ordered In$_{0.5}$Ga$_{0.5}$S (space group R3m), 2D sheet, 2 layers
functional: rev-vdW-DF2
remark: doubtful
EA: 5.19 eV